First-principles data

Task: estimate the PET-OMat-S+D3(BJ) (machine-learned potential) result for Te substituting for As (site 1 of 2) in Al3As2Sb (P3m1) (1 in 8).
Answer: substitution energy 0.59 eV

Q: What does PBE give for Se substituting for As in Ga3AsSb2 (P3m1) (1 in 4)?
A: The substitution energy is -0.01 eV.

Task: estimate the BLYP result for the O_N defect (next to 3 Al and 3 Y) in AlScY2N4 (R-3m, No. 166) (1 of 16 replaced) (remark: doubtful: it includes the strain energy of another functional's geometry).
Answer: substitution energy -2.95 eV

Task: estimate the optB88-vdW result for the Pb_Al defect in rock-salt aluminum nitride (1 of 27 replaced) (remark: doubtful: it includes the strain energy of another functional's geometry).
Answer: substitution energy 10.13 eV

Task: estimate the PET-OMAD-S (machine-learned potential) result for the Cd_Li defect in PdPt6Li (P4/mmm, No. 123) (1 of 4 replaced).
Answer: substitution energy 0.98 eV

Task: estimate the PBE result for the Ga_Al defect in zinc-blende aluminum phosphide (F-43m, No. 216) (1 of 16 replaced).
Answer: substitution energy 0.46 eV

Task: estimate the PET-OMAD-S (machine-learned potential) result for the Al_Sn defect in SnCd6Sb (P4/mmm, No. 123) (1 of 4 replaced).
Answer: substitution energy 0.28 eV

Task: estimate the PBE result for the Bi_Se defect (next to 3 Mo) in MoTaS2Se2 (P3m1, No. 156) (1 of 8 replaced) (remark: doubtful: it includes the strain energy of another functional's geometry).
Answer: substitution energy 2.06 eV

Q: What does PET-OMat-S+D3(BJ) (machine-learned potential) give for the As_Se defect (next to 1 Bi and 2 Sb) in BiSbSe2I2 (Pmn2_1, No. 31) (1 of 8 replaced)?
A: The substitution energy is 1.12 eV.

Task: estimate the PBEsol result for the As_Se defect (next to 3 Ge) in a sheet of GeSb2Se4 (1 of 16 replaced).
Answer: substitution energy 1.13 eV

Q: What does PBE give for the Sb_Te defect in altaite (lead telluride) (1 of 16 replaced) (remark: doubtful)?
A: The substitution energy is 1.25 eV.

Q: What does r2SCAN give for the O_C defect in δ-tungsten carbide (1 of 18 replaced)?
A: The substitution energy is -1.81 eV.

Task: estimate the PBE+D3(BJ) result for the Nb_W defect in MoWSe4 (P-3m1, No. 164) (1 of 6 replaced).
Answer: substitution energy -0.85 eV

Task: estimate the PBEsol result for the Se_Br defect in Na6O2BrCl (Fm-3m, No. 225) (1 of 4 replaced).
Answer: substitution energy 2.17 eV

Task: estimate the PBE result for the Mo_W defect in WGeSi (I4mm, No. 107) (1 of 9 replaced).
Answer: substitution energy -0.58 eV

Q: What does PBEsol give for the Nb_Zr defect in zirconia (P4_2/nmc, No. 137) (1 of 8 replaced) (remark: doubtful: it includes the strain energy of another functional's geometry)?
A: The substitution energy is 3.36 eV.

Task: estimate the vdW-DF-C09 result for the Cl_S defect (site 1 of 3) in ZrHf2S6 (P-3m1, No. 164) (1 of 24 replaced) (remark: doubtful: it includes the strain energy of another functional's geometry).
Answer: substitution energy -0.41 eV

Q: What does r2SCAN give for the Pb_Ga defect in AlGaNP (P3m1, No. 156) (1 of 9 replaced) (remark: doubtful: it includes the strain energy of another functional's geometry)?
A: The substitution energy is 4.06 eV.

Task: estimate the PET-MAD-S 1.6 (machine-learned potential) result for the Bi_Ge defect in GeSi9 (I-4, No. 82) (1 of 4 replaced).
Answer: substitution energy 1.41 eV

Task: estimate the BLYP result for the Al_Sn defect (next to 3 S and 3 Se) in Sn4S5Se3 (R3m, No. 160) (1 of 8 replaced) (remark: doubtful: it includes the strain energy of another functional's geometry).
Answer: substitution energy -1.27 eV

Q: What does PET-OMat-S (machine-learned potential) give for Co substituting for Cr in CuCr2Se4 (I41/amd) (1 in 8)?
A: The substitution energy is 0.74 eV.

Q: What does LDA give for Sb substituting for Mo (next to 6 Te) in MoSeTe (P-6m2) (1 in 8) (remark: doubtful: it includes the strain energy of another functional's geometry)?
A: The substitution energy is 2.91 eV.

Q: What does LDA give for In substituting for Mg in spinel MgGa2O4 (Fd-3m) (1 in 4)?
A: The substitution energy is 4.47 eV.

Q: What does PBE+D3(BJ) give for the I_Se defect in TaMoS3Se (P3m1, No. 156) (1 of 4 replaced)?
A: The substitution energy is 0.69 eV.